Computed values

At the r2SCAN+rVV10 level, the reaction Si-OH + HBr → Si-Br + H2O of one molecule with one Si-OH bond in amorphous SiO2 with one OH group to six Si (modelled as Si36O75H6) (at one 1.61 Å bond picked as typical, with the attacked Si bonded to 4 O, and the leaving O to 1 H and 1 Si at an angle of 125° to the bond, at the transition state) (remark: the glass is a bond-switching model; a higher saddle may lie on the way) shows a QTAIM charge of the attacked Si center of 3.19 e, a net atomic charge of the leaving O from Bader analysis of -1.44 e, a Bader charge q of the Br from the incoming molecule of -0.69 e and a QTAIM charge of the transferred H atom of 0.70 e.
According to DFT (r2SCAN), off-center substitutional O at the Co site in CoSi₂ [Fm-3m, #225] (remark: not checked against measurements) has a formation energy above that of the most favorable O site, at the Co-rich extreme where the formation energy of a native defect falls to zero of 0.24 eV.
According to hybrid DFT (HSE06), osmium at the silicon position (Os_Si) in 4H-SiC (4H polytype, charge -1, spin 1/2, on the hexagonal site of Si, about Cs symmetry, nucleus: Os with 4 C at 2.00 to 2.06 Å, part of the defect and with the most spin) (remark: transition-metal guests' couplings missed their lab check; much of the isotropic part may be the PAW potential's error; the PAW potential made test molecules' isotropic parts too large; the orbital term is left out, and may be large; the isotropic part lacks core polarization; in a test radical the isotropic part was over 25% off the all-electron value) has a ¹⁸⁹Os isotropic hyperfine coupling constant of -72.6 MHz.
According to r2SCAN+rVV10, the reaction Bi (second layer) + Ge (top layer) → Bi (top layer) + Ge (second layer) (direct exchange between the top two layers; the two bonded atoms swap places directly, with no adatom or vacancy to help) on clean Ge(001)-2×1 (2.56 nm² cell) (remark: not checked against measurements; its electronic state is in doubt; may be too high, as neighbouring dimers tilt alike at a saddle) has a ΔE‡ of 0.79 eV and a reverse activation energy of 1.81 eV.
At the RPBE//rev-vdW-DF2 level, the reaction H2* → 2 H* on Ni/Si-terminated NiSi(111) precovered with 1.9 (EtCp) per nm² (1.54 nm² cell) shows a forward barrier Ea,fwd, referenced to the adsorbed reactant of 0.29 eV and an ETS − E(separately adsorbed products) of 1.42 eV.
According to rev-vdW-DF2, an ordered monolayer of the amine C10H6F17N (R-NH2 → RNH2*, R = 1H,1H,2H,2H-perfluorodecyl) on bare Ti(0001) (remark: not checked against measurements; r2SCAN+rVV10's magnetism here may be an artefact; a small difference, which magnifies errors; at one density or more, without spin, though the layer may be magnetic) has a ΔE_rxn per additional molecule for a coverage change from 2.25 to 2.69 nm⁻² (exothermic if negative) of -2.0 eV and a ΔE_rxn per additional molecule for a coverage change from 2.69 to 3.37 nm⁻² (exothermic if negative) of -1.7 eV.
According to hybrid DFT (HSE06), the iron–phosphorus complex (Fe_Ga–P_N) in wurtzite GaN [P6₃mc, #186] (charge -1, spin 2, about Cs symmetry, nucleus: Ga with 4 N at 1.95 Å, 4.74 Å from the atom with the most spin) (remark: the isotropic part lacks core polarization) has a principal value of A(⁶⁹Ga) closest to zero of 10.2 MHz, a ⁶⁹Ga A-tensor eigenvalue of intermediate magnitude of 10.2 MHz and a largest-magnitude principal value of the ⁶⁹Ga hyperfine tensor of 12.6 MHz.
At the PBE0-D3(BJ)/SMD//B3LYP-D4 level, Ge–Si bond oxidation in GeH(OH)₂-SiH₃ (SiGe cluster model) by aqueous H₂O₂ (microsolvated by 3 additional H2O, c(etchant) = 1 mol/L, oxidation in multiple steps) (remark: this method missed its lab check) shows a ΔG‡(TS1) relative to separated reactants (Si–O formation + 2 H transfers, 25 °C) of 76.1 kJ/mol.
According to DFT (r2SCAN), a Ge dangling bond (backed by three Si) with added F near the interface of SiO2 on relaxed Si0.75Ge0.25(001) (0.6 Å from interface 2 on the Si₀.₇₅Ge₀.₂₅ side) (remark: one site in one model; the site was built around H, so may be tight; a lower structure may be missing; not checked against measurements) has a F binding energy, EF at the valence band top of Si₀.₇₅Ge₀.₂₅, reference interstitial F 7.1 Å into Si₀.₇₅Ge₀.₂₅, positive when bound of 1.80 eV, an energy to release F into an interstitial site 7.1 Å into Si₀.₇₅Ge₀.₂₅, Fermi level mid-gap in Si₀.₇₅Ge₀.₂₅ of 1.86 eV and a fluorine binding energy (> 0 if bound) relative to the interstitial 7.1 Å within Si₀.₇₅Ge₀.₂₅, EF at the CBM of Si₀.₇₅Ge₀.₂₅ of 1.35 eV.
At the transition-state theory on PBEsol with r2SCAN+rVV10's prefactor level, an isolated Ni atom adsorbed at the B-type ledge of Os(0001) (triangular microfacet geometry) (remark: the same calculation in r2SCAN+rVV10 missed its lab check on barriers) shows a k_terrace per path for hopping (T = 25 °C) of 3.3e+06 s⁻¹, a k_terrace per path for hopping (T = 100 °C) of 5.4e+07 s⁻¹, a k_terrace per path for hopping (T = 250 °C) of 1.3e+09 s⁻¹ and a k_terrace per path for hopping (T = 400 °C) of 7.6e+09 s⁻¹.
According to HSE06 ΔSCF on r2SCAN+rVV10 geometries, a Cl atom (in Cl2Zr; bonded to Zr; one of 2 alike) of the adsorbed product of the step O-H* + O-ZrCl3* → (O)2ZrCl2* + HCl (earlier: ZrCl4 binds at O-H and loses Cl as HCl) on hydroxylated α-cristobalite SiO₂(101) (single silanols, 4.9 OH/nm²) (surface concentration Γ = 0.61 nm⁻²) (remark: not checked against measurements; the product may have lower forms) has a Cl 2p3/2 BE shift (reference: Cl attached to Zr in ZrCl₄ vapor) of -1.00 eV.
At the DFT (r2SCAN) level, an O atom (bonded to 3 In; 3.39 Å from the defect) at an O vacancy holding one H (charge -1; as H on metal; the missing O was bonded to 1 In, 1 Ga and 1 Zn; nearest metals Ga at 1.5 Å, In at 1.8 Å, Zn at 2.1 Å, In at 3.6 Å and In at 3.6 Å) in amorphous In-Ga-Zn oxide (In:Ga:Zn = 2:1:1) (remark: not checked against measurements; a learned potential made the glass; it may ionize in a larger cell; metals trap two of the electrons, and in HSE06 such forms are almost never as stable as charge +1; without the cell's charged background, about 0.2 eV higher per unit of positive charge; with the core hole its sign may differ) shows an O 1s XPS binding energy shift (initial-state approximation) referenced to the mean of all O sites in the defect-free film of -0.19 eV and an initial-state chemical shift of the O 1s XPS binding energy from the same atom's defect-free value of -0.02 eV.
According to HSE06 ΔSCF on r2SCAN+rVV10 geometries, a C atom (in C2H3O2; bonded to 2 O and C) of the adsorbed product of the step OH* + AcOH → OAc* + H2O on hydroxylated anatase TiO2(001), with 4.7 terminal OH per nm² (coverage 0.78 per nm²) (remark: the real surface's full reconstruction is left out; the product may have lower forms; less sure, as electrons probably drifted into a level that the hole pulls down) has a binding energy Eb of the carbon 1s level with respect to the vacuum level of the surface without adsorbates (calibrated to one measured line) of 294.61 eV.
According to HSE06 ΔSCF on r2SCAN+rVV10 geometries, a Cl atom (in BCl2; bonded to B) of reacted BCl3 (split into BCl2 (on Al and O) and Cl (on Al)) on pristine surface of amorphous Al₂O₃ (surface concentration Γ = 0.90 nm⁻²) (remark: its lab check passed, but had no case like this; one small patch, and a learned potential made the glass; other products may be lower) has a binding energy Eb of the chlorine 2p3/2 level with respect to the vacuum level of the surface without adsorbates (calibrated to one measured line) of 205.20 eV.
According to harmonic transition-state theory on rev-vdW-DF2, the reaction Al(CH3CH(CH2)CH3)(Cp)* → Al(CH3CH(CH2)CH3)* + (Cp)* on Al/Ru-terminated RuAl(110) (remark: this method missed its lab check on barriers) has a 300 °C reverse rate constant per site at unit coverages, log10(k/s⁻¹) of 8.1.
According to DFT (r2SCAN), the aluminum–silicon complex (Al_Ge–Si_Ge) in hexagonal GeO₂ (charge -1, C1 symmetry, atom: the defect's Al, with 4 O as neighbours) has a largest eigenvalue of the on-site force-constant matrix (all other atoms held fixed) of 32.6 eV/Å², a middle eigenvalue of the on-site force-constant matrix with all other atoms held fixed of 27.2 eV/Å² and an on-site IFC (softest axis, other atoms fixed) of 26.6 eV/Å².